We ran r2SCAN ΔSCF on r2SCAN+rVV10 geometries on a surface Co atom (bonded to 7 Si, and to Si of the adsorbate; 0.5 Å below the adsorbate-free surface's top heavy atom) beside reacted SiH2I2 (split into SiH2 (on Co and Si) and 2 × I (on Co and Si)) on bare CoSi2(111), ending in a Si-Co-Si trilayer (coverage 0.91 per nm²) (remark: its lab check passed, but had no case like this; other products may be lower) and found that its Co 2p3/2 binding energy shift relative to the substrate peak is 0.01 eV, its Co 2p3/2 initial-state shift vs. the substrate line is 0.14 eV and its Co 2p3/2 core-level shift from the substrate line (final-state part only) is -0.13 eV. We ran r²SCAN on tetragonal Pd2CaAs2 in I4/mmm and found that its unit-cell edge length a is 4.298 angstrom and its c is 10.241 angstrom. In experiments on it, a = 4.299, c = 10.102 Å. When the reaction SiCl2(g) + Cl* → SiCl3* (insertion in a surface bond) at a surface Si atom on Cl/Si(110) (surface supercell of 1.25 nm²) is calculated with RPBE//r2SCAN+rVV10 (remark: not checked against measurements; includes the strain of a crowded layer), the ΔE‡ (from the adsorbed state) is 1.74 eV, the transition-state energy relative to the separated reactants is 1.91 eV, the reverse activation barrier Ea(rev) is 1.71 eV and the ΔE‡_overall, largest rise from any state to a subsequent one is 1.91 eV. We ran r²SCAN on an O atom (bonded to 1 In, 1 Ga and 2 Zn; 3.77 Å from the defect) at interstitial H (charge +1; as a hydroxyl; nearest metals Zn at 2.3 Å, Zn at 2.4 Å, Zn at 2.4 Å, In at 2.5 Å and Ga at 3.0 Å) in In-Ga-Zn oxide (amorphous, 4:2:3 metal atomic ratio) (remark: not checked against measurements; a learned potential made the glass; without the cell's charged background, about 0.2 eV higher per unit of positive charge; with the core hole its sign may differ) and found that its initial-state contribution to the O 1s binding energy shift from the average over O atoms in the defect-free film is 1.02 eV and its initial-state O 1s core-level binding energy shift relative to the same atom in the defect-free structure is 0.14 eV. When gaseous CoCl2(AsH3) (name: (arsine)dichlorocobalt) is calculated with ωB97X-D3(BJ), the zero-point vibrational energy (ZPVE) is 0.739 eV, the lowest harmonic vibrational wavenumber is 48 1/cm and the highest harmonic vibrational frequency is 2355 1/cm. When a C atom (in C12H27HfO3; bonded to O and 3 C; one of 3 alike) of the adsorbed product of the step N-H* + Hf(OtBu)4 → N-Hf(OtBu)3* + tBuOH on NH2/NH-terminated β-Si3N4(0001) with 6.0 NH2 nm⁻² and 6.0 NH nm⁻² (areal coverage of 0.67 per square nanometer) is calculated with HSE06 ΔSCF on r2SCAN+rVV10 geometries (remark: its lab check passed, but had no case like this; the product may have lower forms), the C 1s core ionization energy (relative to the vacuum level of the surface with no adsorbate, calibrated using one experimental peak) is 290.76 eV. When a C atom (bonded to 3 H and C; one of 4 alike) of intact adsorbed Si(OEt)4 on amorphous HfO2 with a surface OH density of 6.7 nm⁻² (areal coverage of 0.84 per square nanometer) is calculated with HSE06 ΔSCF on r2SCAN+rVV10 geometries (remark: its lab check passed, but had no case like this; one small patch, and a learned potential made the glass; a bond of the surface opens), the C 1s core ionization energy (relative to the vacuum level of the surface with no adsorbate, calibrated using one experimental peak) is 289.75 eV. When dichlorobis(cyclopentadienyl)hafnium adsorbed on a full inhibitor layer of bis(dimethylamino)dimethylsilane (bound by SiMe2(NMe2)2 + H* → SiC4H12N* + C2H7N; 2.1 per nm²) on OH-terminated amorphous SiO2 (4.1 OH nm⁻²) (1.45 nm² surface unit cell, gas-phase pressure of 10 Pa) is calculated with transition-state theory on rev-vdW-DF2//r2SCAN+rVV10 (remark: not checked against measurements; one patch of a glass that a learned potential made; the slab has a lower form; with estimated vibrations), the log10 of the equilibrium site occupancy (fraction of sites) by the intact molecule at 250 °C, neglecting reactions is -6.9. When an Al interstitial defect (Al_i) in trigonal Te is calculated with r2SCAN+rVV10 with HSE06 band edges (remark: a lower state may be missing; a further charge may be stable; this method missed its lab check), the lowest stable defect charge state is 0.00 e. We ran rev-vdW-DF2//r2SCAN+rVV10 on the reaction [C6H5N]H* + HfCp2Cl2 → [C6H5N]Hf(C5H5)2Cl* + HCl (HfCp2Cl2 = dichlorobis(cyclopentadienyl)hafnium) at a full inhibitor layer of aniline (bound by aniline → C6H6N* + ½ H2; 2.0 per nm²) on bare tungsten(110) (supercell area of 1.48 nm²) (remark: not checked against measurements) and found that its E(adsorbed products) − E(separated reactants) is -0.04 eV and its ΔE, separated reactants → separated products is 0.25 eV. We ran r2SCAN+rVV10 on one Al atom on suspended graphene with a C mono-vacancy under 4% tensile biaxial strain (at the site where it adsorbs) and found that its Bader charge of Al is 2.34 e, its Hirshfeld-partitioned spin magnetization on Al is 0.10 μB, its net magnetic moment (spin) is 1 μB and its shortest aluminum–carbon distance is 1.81 angstrom. When the gas-phase abstraction pathway from SiBr4 + CH3 to SiBr3 + CH3Br is calculated with ωB97M-V//ωB97X-D3(BJ), the Eckart κ(T) for the highest transition state at T = 100 °C is 1, the Eckart κ(T) for the highest transition state at T = 200 °C is 1, the Eckart κ(T) for the highest transition state at T = 300 °C is 1 and the Eckart κ(T) for the highest transition state at T = 400 °C is 1. We ran transition-state theory on r2SCAN+rVV10 on the reaction C2H3O2* + H2 → AcOH + H* at a full inhibitor layer of acetic acid (bound by AcOH + OH* → C2H3O2* + H2O; 5.4 per nm²) on OH-terminated amorphous Al2O3 (7.2 OH nm⁻²) (1.11 nm² surface unit cell, gas-phase pressure of 10 Pa) (remark: this method missed its lab check on layers' densities and losses; one patch of a glass that a learned potential made; the loss may only thin the layer; the reference surface relaxed to a lower form; the slab has a lower form) and found that its log10 of the site-normalised net rate (s⁻¹) at 150 °C, parallel reactions not considered is -16.1, its log10 of the site-normalised net rate (s⁻¹) at 250 °C, parallel reactions not considered is -11.7, its log10 of the site-normalised net rate (s⁻¹) at 350 °C, parallel reactions not considered is -8.9 and its log10 of the site-normalised net rate (s⁻¹) at 450 °C, parallel reactions not considered is -7.1. We ran LAK on r2SCAN geometries on an O atom (bonded to 3 Ga; 3.26 Å from the defect) at an O vacancy holding one H (charge +1; as H on metal; the missing O was bonded to 3 Ga; nearest metals Ga at 1.9 Å, Ga at 2.2 Å, Ga at 2.3 Å, Ga at 3.3 Å and Ga at 3.7 Å) in amorphous Ga2O3 (remark: such values missed their lab check; a learned potential made the glass) and found that its ¹⁷O QCC (C_Q) is 4.50 MHz. We ran transition-state theory on HSE06-D3(BJ)//r2SCAN+rVV10 on the reaction H2O(g) → OH* + H* (dissociative adsorption) at the two atoms of one dimer (bare Ge and bare Ge) on clean Ge(001)-(2×1) (surface supercell of 2.56 nm²) (remark: r2SCAN+rVV10 missed its lab check on barriers) and found that its log₁₀ of the rate of crossing the barrier from the gas, per free site, in s⁻¹, at p = 1 Torr and T = 300 °C is -0.6, its log₁₀ of the rate of crossing the barrier from the gas, per free site, in s⁻¹, at p = 1 Torr and T = 400 °C is -0.2, its log₁₀ of the rate of crossing the barrier from the gas, per free site, in s⁻¹, at p = 1 Torr and T = 500 °C is 0.2, its lg(k/s⁻¹), adsorbed state → TS, at 300 °C is 5.1, its lg(k/s⁻¹), adsorbed state → TS, at 400 °C is 6.1 and its lg(k/s⁻¹), adsorbed state → TS, at 500 °C is 6.9. We ran r2SCAN ΔSCF on HSE06 geometries on a Si atom (bonded to 1 H at 1.49 Å, 1 O at 1.63 Å and 2 Si at 2.29 to 2.31 Å; bonded to the added H; 2.3 Å into the Si from the interface) at an O vacancy with added H (charge -1; 1.1 Å into the Si from the interface) in a stack of atomistic model 2 of SiO2 on the (001) surface of silicon (remark: atoms' shifts narrowly missed their lab check; one small model of the interface; the passivant doesn't stay bonded at the defect; the frozen core made Si's shifts 12% too large in test molecules) and found that its Si 2p binding energy shift with respect to the average in the interior of defect-free silicon is 0.28 eV.